Simulation summary

pre-reaction complex of the gas-phase ligand exchange HfH(CH$_3$O)$_3$ + AlH$_3$ → HfH$_2$(CH$_3$O)$_2$ + AlH$_2$(CH$_3$O), spin multiplicity 1 by ωB97X-D3(BJ) -> length of the Hf–O bond that is cleaved in the reaction 1.91 Å, MBO of the Hf–O bond that breaks in the reaction 1.08, length of the Al–H bond that is cleaved in the reaction 1.68 Å, MBO of the Al–H bond that breaks in the reaction 0.56, Hf–H distance (bond formed in the reaction) 2.07 Å, Mayer bond order of the new Hf–H bond made by the reaction 0.37